Compound, Space group, Method, Mean Co–neighbor distance (6 nearest neighbors) [Å]
Rh₃CoSb₈, P1, r²SCAN, 2.574